DFT results

Task: estimate the r²SCAN-L result for Mo2WVSe5Te3 (Pm).
Answer: density of states within about 0.4 eV of the Fermi energy 0.419 states/eV per atom

Q: What does BEEF-vdW give for monoclinic Ir₃Cu (C2/m, No. 12)?
A: The density of states within about 0.4 eV of the Fermi energy is 0.935 states/eV per atom.

Q: What does r²SCAN+SOC give for a neutral Rh-on-Pd antisite defect in tetragonal Y₄Rh₃Pd (P4/mmm, No. 123) (cell size N_atoms = 32)?
A: The density of states within about 0.4 eV of the Fermi energy is 0.481 states/eV per atom.

Q: What does HSE12s give for trigonal Ti₅V₇ (P3̄m1, No. 164)?
A: The density of states within about 0.4 eV of the Fermi energy is 1.620 states/eV per atom.

Task: estimate the MS-PBEl result for AlB2-type TaB₂ (P6/mmm, No. 191).
Answer: density of states within about 0.4 eV of the Fermi energy 0.318 states/eV per atom

Q: What does DFT (r2SCAN) give for Nb3Si2 (P4/mbm)?
A: The density of states within about 0.4 eV of the Fermi energy is 0.540 states/eV per atom.

Q: What does DFT (PBEsol) give for Zn substituting for Ni in Ir7Ni (Fm-3m) (1 in 4)?
A: The density of states within about 0.4 eV of the Fermi energy is 1.074 states/eV per atom, the spin polarization near EF is -5.54 %, the net spin magnetization integrated over the cell is 6.292 Bohr magnetons and the largest local magnetic moment (spin contribution) is 0.902 Bohr magnetons.

Q: What does r²SCAN+SOC give for hexagonal Ta₃V₂CN₄ (P6̄m2, No. 187)?
A: The density of states within about 0.4 eV of the Fermi energy is 0.392 states/eV per atom.

Q: What does DFT (LDA) give for Sn substituting for As in Nb3AsTe3 (P63/m) (1 in 6)?
A: The density of states within about 0.4 eV of the Fermi energy is 0.472 states/eV per atom.

Task: estimate the rev-vdW-DF2 result for a neutral vacant Ge site (site 7 of 11) in rhombohedral Sn₃Ge₁₁ (R3m, No. 160) (cell size N_atoms = 42).
Answer: density of states within about 0.4 eV of the Fermi energy 0.191 states/eV per atom

Q: What does DFT (r2SCAN) give for a neutral Ag vacancy in CaAg2AlS4 (I-42m) (32-atom cell)?
A: The density of states within about 0.4 eV of the Fermi energy is 0.262 states/eV per atom.

Task: estimate the DFT (r2SCAN) result for Hf substituting for Ti in Ti2Ni3Si4 (P-3m1) (1 in 8).
Answer: density of states within about 0.4 eV of the Fermi energy 0.382 states/eV per atom